DFT (r2SCAN) predicts that a (010) film of Fe2P2O7 (about 12 Å thick) has an ionisation energy of 4.13 eV.